Calculated properties

DFT-HSE06 run on vacant O site in amorphous In–Zn oxide (In:Zn = 1:3), sample #6, 153 atoms (remark: a learned potential made the glass; not checked against measurements; the RPA puts such levels lower in energy) finished: transition level below conduction band (+2/0, between each charge's most stable site) = -0.56 eV
HSE06-D3(BJ)//r2SCAN+rVV10 run on 4H-SiC(000-1) with bilayer-height steps and H termination away from the reaction site, reaction SiCl4(g) → SiCl3* + Cl* (dissociative adsorption) at two neighbouring atoms of a step's edge (bare Si and bare Si), 2.62 nm² supercell (remark: r2SCAN+rVV10 missed its lab check on barriers; a spin crossing wasn't calculated; its electronic state is in doubt) finished: activation barrier (from the adsorbed state) = 0.44 eV, reverse barrier = 3.40 eV, overall barrier (largest rise from any state to a later one) = 0.44 eV
r2SCAN + a Boltzmann size-effect model run on L12 MgAg3, single-crystalline, (001) top surface, I ∥ [100], specularity parameter p = 0 at all surfaces (remark: not checked against measurements; its bulk resistivity comes from a calculation that missed its lab check) finished: thin-film resistivity at 295 K (5 nm thick) = 8.19 μΩ cm, thin-film resistivity at 295 K (10 nm thick) = 5.97 μΩ cm, thin-film resistivity at 295 K (20 nm thick) = 4.63 μΩ cm
ωB97M(2)//PBE0-D3(BJ) run on gas-phase reaction SiMe3(NHSiMe3) → SiMe3 + NHSiMe3 (remark: not checked against measurements) finished: bond dissociation enthalpy at 298 K = 488.7 kJ/mol
rev-vdW-DF2 run on MoF5* dissociation to MoF4* + F* on B/Mo(110) with 23.2 B atoms/nm², supercell area of 1.12 nm² (remark: this method puts whole depositions too far uphill; a ligand has nearly left the adsorbed molecule; an adsorbed state may be short-lived) finished: reaction energy (each species adsorbed separately) = -1.30 eV
r2SCAN with spin–orbit coupling run on LiPdIn2 (space group Fm-3m), r2SCAN structure finished: mean Fermi velocity = 12.0 ×10⁵ m/s
ωB97M-V//ωB97X-D3(BJ) run on gas-phase dissociative ionization e⁻ + MgCl(NEt2) → Mg(NEt2)⁺ (rearranged) + Cl + 2 e⁻ (remark: not checked against measurements) finished: thermochemical threshold energy at 0 K = 11.47 eV
DFT-r2SCAN run on Ga2O3 in the amorphous state, Ga atom (neighbours O at 1.84, 1.90, 1.93 and 2.03 Å; nearest metal Ga at 3.11 Å; 1.94 Å from the defect) at an O vacancy holding one H (charge 0; as H on metal; the missing O was bonded to 3 Ga; nearest metals Ga at 1.8 Å, Ga at 1.8 Å, Ga at 1.9 Å, Ga at 3.1 Å and Ga at 3.7 Å) (remark: a learned potential made the glass; this form is never the stable one in HSE06) finished: net s spin on the atom (in its PAW sphere) = 0.003 electrons, net p spin on the atom (in its PAW sphere) = 0.003 electrons, net d spin on the atom (in its PAW sphere) = 0.001 electrons